PaAsO [P4/nmm, #129]
functional: r2SCAN
net spin moment: 0.0 μB per atom

TaTi5GeSb [Pmm2, #25]
functional: r2SCAN
net spin moment: 0.5 μB per atom

Li2WO6Te [P31c, #159]
functional: HSE06
calculated minimum direct band gap: 4.57 eV

Pd6NbLi [P4/mmm, #123]
functional: r2SCAN
Fermi speed: 3.53 10⁵ m/s